DFT results

SbTaS2Se2 [P-6m2, No. 187], I on the S site, 12.5% I doping by GGA-PBE -> DOS near EF (about ±0.4 eV) 0.536 states/eV per atom
TaNbS2F4 [P4/mmm, No. 123], neutral Nb vacancy, periodic cell with 32 atoms by DFT-LDA (remark: doubtful: the average over energy may be far from the value at the Fermi level itself, and can even change the other way) -> DOS near EF (about ±0.4 eV) 0.307 states/eV per atom
Zr2Rh4AlPb [R-3m, No. 166], Nb on the Zr site, on 1 of 8 sublattice sites by GGA-PBEsol -> DOS near EF (about ±0.4 eV) 0.570 states/eV per atom
Ti2TaVSi8 [C222] by r²SCAN -> DOS near EF (about ±0.4 eV) 0.291 states/eV per atom
Ge3Sn [P-4m2, No. 115], Al on the Ge site (next to 4 Ge), 4.17% Al doping by r²SCAN (remark: doubtful: the k-mesh, or the interpolation on it, may be too coarse) -> DOS near EF (about ±0.4 eV) 0.156 states/eV per atom
Mn3Fe [Pm-3m, No. 221] by GGA-PBEsol -> DOS near EF (about ±0.4 eV) 1.467 states/eV per atom, GH 163.0 GPa, VRH-averaged elastic modulus E 417.2 GPa, ν_VRH 0.280, longitudinal acoustic velocity (polycrystalline average) 7.708 km s⁻¹, transverse sound velocity vt of the polycrystalline aggregate 4.264 km s⁻¹
RuPt [R-3m, No. 166], (0001) biaxial strain ε = +1% (a {111} plane of the underlying cubic structure) by GGA-PBEsol -> DOS near EF (about ±0.4 eV) 1.298 states/eV per atom
NbW3S4Se4 [P3m1, No. 156] by LAK -> DOS near EF (about ±0.4 eV) 0.185 states/eV per atom
HfZrC2 [P4/mmm, No. 123], neutral Zr on the Hf site, periodic cell with 32 atoms by GGA-PBE -> DOS near EF (about ±0.4 eV) 0.150 states/eV per atom
Pt2Se2TeS [Pm, No. 6] by vdW-DF2 -> DOS near EF (about ±0.4 eV) 0.268 states/eV per atom
Ta3NbC4 [Cmmm, No. 65] by r²SCAN -> DOS near EF (about ±0.4 eV) 0.305 states/eV per atom
AlGaP2 [P4/mmm] by SCAN -> DOS near EF (about ±0.4 eV) 0.378 states/eV per atom
CdZnO2 [P4/mmm, No. 123] by DFT-LDA (remark: doubtful) -> DOS near EF (about ±0.4 eV) 0.045 states/eV per atom
Pd5CdAs [P4/mmm, No. 123], Zn on the Pd site (12-fold site), 20% Zn doping by GGA-PBEsol -> DOS near EF (about ±0.4 eV) 0.335 states/eV per atom
TaNb2Co3 [P4/mmm, No. 123], Zr on the Nb site, on 1 of 8 sublattice sites by GGA-PBEsol -> DOS near EF (about ±0.4 eV) 1.111 states/eV per atom, spin polarization near EF -1.79 %, cell spin magnetic moment 19.49 μ_B, maximum local spin moment 1.373 μ_B
Mg2Al5 [I4/mmm, No. 139], Cd on the Mg site, on 1 of 10 sublattice sites by GGA-PBE -> DOS near EF (about ±0.4 eV) 0.361 states/eV per atom
FeCoPdNi [Pmmm, No. 47], Cu on the Co site, 25% Cu doping by WC -> DOS near EF (about ±0.4 eV) 0.772 states/eV per atom, spin polarization near EF -53.12 %, cell spin magnetic moment 20.54 μ_B, maximum local spin moment 2.909 μ_B
InGaAlAsSb2 [C222, No. 21] by GGA-PBEsol -> DOS near EF (about ±0.4 eV) 0.378 states/eV per atom
NbMoSSe3 [P3m1] by GGA-PBEsol (remark: doubtful) -> DOS near EF (about ±0.4 eV) 0.415 states/eV per atom
Ti4Nb3Al9 [P4/mmm, No. 123], Zr on the Ti site (site 3 of 3), on 1 of 8 sublattice sites by WC -> DOS near EF (about ±0.4 eV) 0.637 states/eV per atom
CdCu3S4 [P3m1, No. 156] by DFT-LDA -> DOS near EF (about ±0.4 eV) 0.618 states/eV per atom
TiMoSSe3 [P3m1, No. 156], neutral Se on the Mo site, periodic cell with 24 atoms by GFN1-xTB (tight binding) (remark: doubtful: it relaxed to a cell whose proportions differ from the given one's by over 8%) -> DOS near EF (about ±0.4 eV) 0.688 states/eV per atom
In3GaTe4 [P-1, No. 2], Si on the In site (site 1 of 2), on 1 of 12 sublattice sites by r²SCAN -> DOS near EF (about ±0.4 eV) 0.396 states/eV per atom
NiCu3 [C2/m] by DFT-LDA (remark: doubtful: the average over energy may be far from the value at the Fermi level itself, and can even change the other way) -> DOS near EF (about ±0.4 eV) 0.522 states/eV per atom